{"compound": "Zr3SeS5", "space_group": "R3", "method": "PET-OMat-S+D3(BJ) (machine-learned potential)", "energy of formation [eV per atom]": -1.62}
{"compound": "SnGe4Se2Te3", "space_group": "Cm", "method": "HSE06", "remark": "doubtful: it includes the strain energy of another functional's geometry", "energy of formation [eV per atom]": -0.12}
{"compound": "double perovskite Ba2YSbO6", "space_group": "Fm-3m", "method": "optB88-vdW", "energy of formation [eV per atom]": -3.02}
{"compound": "Zr₂PtAl₃", "space_group": "Cmmm, orthorhombic", "method": "HSE06", "energy of formation [eV per atom]": -0.76}
{"compound": "AuCuSb₂", "space_group": "Amm2, orthorhombic", "method": "r2SCAN", "energy of formation [eV per atom]": 0.05}
{"compound": "Sc₂Pt₄Cu₂B", "space_group": "I4/mmm, tetragonal", "method": "HSE06", "energy of formation [eV per atom]": -0.85}
{"compound": "AuPt₂Zn", "space_group": "P4/mmm, tetragonal", "method": "LDA", "remark": "doubtful: it includes the strain energy of another functional's geometry", "energy of formation [eV per atom]": -0.23}
{"compound": "CuAl₂", "space_group": "Cmmm, orthorhombic", "experimental value": "CuAl2 (I4/mcm): formation enthalpy -9.75 kcal/mol (298 K)", "method": "PET-OMat-S (machine-learned potential)", "energy of formation [eV per atom]": -0.06}
{"compound": "Zr₂AlSi₂", "space_group": "C2/c, monoclinic", "method": "PET-OMat-S (machine-learned potential)", "energy of formation [eV per atom]": -0.74}
{"compound": "Sc2FeCuCo4C2", "space_group": "I4/mmm", "method": "rev-vdW-DF2", "energy of formation [eV per atom]": -0.24}
{"compound": "TiTaS₃Se", "space_group": "P3m1, trigonal", "method": "r2SCAN+rVV10", "energy of formation [eV per atom]": -1.35}
{"compound": "In₅Ga₂N₃As₄", "space_group": "R3m, rhombohedral", "method": "LDA", "remark": "doubtful: it includes the strain energy of another functional's geometry", "energy of formation [eV per atom]": 0.01}
{"compound": "Zn3Sc2O6", "space_group": "R3m", "method": "LDA", "remark": "doubtful: it includes the strain energy of another functional's geometry", "energy of formation [eV per atom]": -2.65}
{"compound": "Ca₂AgCuS₄", "space_group": "C2/m, monoclinic", "method": "PET-OMAD-S (machine-learned potential)", "energy of formation [eV per atom]": -1.07}
{"compound": "ZrNbAl2Ga2", "space_group": "Imm2", "method": "SCAN+rVV10", "energy of formation [eV per atom]": -0.50}
{"compound": "AlB2-type ScZn₂", "method": "r2SCAN", "energy of formation [eV per atom]": -0.42}